Simulation summary

| crystal | system | functional | remark | effective coordination of O atoms | average first-shell bond length of O [Å] |
|---|---|---|---|---|---|
| antipolar orthorhombic (Pbca) Hf0.5Zr0.5O2 with Al on 12.5% of the cation sites and compensating vacancies on 3.12% of the O sites | stress-free, one quasi-random Hf14Zr14Al4O62 cell | r2SCAN+rVV10 | - | 3.3 | 2.097 |
| Ge-doped monoclinic Hf0.5Zr0.5O2 (P21/c) with 6.25% of cation sites substituted | clamped to the polar phase's (111) plane at +1% biaxial strain, in its own lowest orientation, one quasi-random Hf15Zr15Ge2O64 cell | r2SCAN+rVV10 | the monoclinic phase is strongly distorted | 3.0 | 2.100 |
| antipolar orthorhombic Pbca Hf0.5Zr0.5O2 with a gadolinium cation fraction of 6.25% and a compensating oxygen-vacancy concentration of 1.56% of O sites | clamped to the polar phase's (001) plane at -3% biaxial strain, in its own lowest orientation, one quasi-random Hf15Zr15Gd2O63 cell | r2SCAN+rVV10 | - | 3.4 | 2.136 |
| antipolar orthorhombic (Pbca) Hf0.5Zr0.5O2 with Sc on 6.25% of the cation sites and compensating vacancies on 1.56% of the O sites | clamped to the polar phase's (111) plane at +1% biaxial strain, in its own lowest orientation, one quasi-random Hf15Zr15Sc2O63 cell | r2SCAN+rVV10 | - | 3.4 | 2.144 |
| tetragonal (P42/nmc) Hf0.5Zr0.5O2 with Al on 6.25% of the cation sites and compensating vacancies on 1.56% of the O sites | clamped to the polar phase's (111) plane at +2% biaxial strain, in its own lowest orientation, one quasi-random Hf15Zr15Al2O63 cell | r2SCAN+rVV10 | the tetragonal cell is distorted, and is tetragonal only on average | 3.1 | 2.104 |
| Ba-substituted m-phase Hf0.5Zr0.5O2 (P21/c) with a Ba cation fraction of 3.12% and a compensating O-vacancy fraction of 1.56% | clamped to the polar phase's (001) plane at +2% biaxial strain, in its own lowest orientation, one quasi-random Zr16Hf15BaO63 cell | r2SCAN+rVV10 | - | 3.3 | 2.132 |
| Hf0.5Zr0.5O2 in the antipolar Pbca structure with a cation-site Ti doping level of 9.38% | stress-free, one quasi-random Zr15Hf14Ti3O64 cell | r2SCAN+rVV10 | - | 3.4 | 2.125 |
| Pca2₁ Hf0.5Zr0.5O2 with 6.25% Ce on the cation sites | clamped to the polar phase's (111) plane at -1% biaxial strain, in its own lowest orientation, one quasi-random Hf15Zr15Ce2O64 cell | r2SCAN+rVV10 | - | 3.4 | 2.139 |
| tetragonal P42/nmc Hf0.5Zr0.5O2 with Eu substituting 18.8% of the cation sites and charge-compensating vacancies on 4.69% of the O sites | stress-free, one quasi-random Hf13Zr13Eu6O61 cell | r2SCAN+rVV10 | the tetragonal cell is distorted, and is tetragonal only on average; nearer to cubic than to tetragonal | 3.5 | 2.171 |
| tetragonal P42/nmc Hf0.75Zr0.25O2 with Sr substituting 6.25% of the cation sites and charge-compensating vacancies on 3.12% of the O sites | stress-free, one quasi-random Hf23Zr7Sr2O62 cell | r2SCAN+rVV10 | the tetragonal cell is distorted, and is tetragonal only on average | 3.4 | 2.143 |
| antipolar orthorhombic Pbca Hf0.5Zr0.5O2 with a dysprosium cation fraction of 18.8% and a compensating oxygen-vacancy concentration of 4.69% of O sites | stress-free, one quasi-random Hf13Zr13Dy6O61 cell | r2SCAN+rVV10 | the antipolar phase is strongly distorted; a more distorted form of the stress-free antipolar phase is lower | 3.4 | 2.155 |
| antipolar orthorhombic (Pbca) Hf0.5Zr0.5O2 with Fe on 12.5% of the cation sites and compensating vacancies on 3.12% of the O sites | stress-free, one quasi-random Hf14Zr14Fe4O62 cell | r2SCAN+rVV10 | - | 3.4 | 2.120 |
| antipolar orthorhombic (Pbca) ZrO2 with Y on 12.5% of the cation sites, Si on 6.25% of the cation sites and compensating vacancies on 3.12% of the O sites | stress-free, one quasi-random Zr26Y4Si2O62 cell | r2SCAN+rVV10 | - | 3.0 | 2.090 |
| non-polar orthorhombic (Pbcn) HfO2 with Lu on 3.12% of the cation sites and Nb on 3.12% of the cation sites | stress-free, one quasi-random Hf30LuNbO64 cell | r2SCAN+rVV10 | - | 2.9 | 2.079 |
| polar o-Hf0.5Zr0.5O2 with 9.38% of the cations replaced by Ba and 4.69% of the O sites left vacant as compensation | stress-free, one quasi-random Zr15Hf14Ba3O61 cell | r2SCAN+rVV10 | a more distorted form of the stress-free polar phase is lower | 3.1 | 2.132 |
| yttrium and niobium co-doped o-HfO2 (Pbcn), dopant contents 12.5% Y and 12.5% Nb of cation sites | stress-free, one quasi-random Hf24Y4Nb4O64 cell | r2SCAN+rVV10 | - | 2.8 | 2.074 |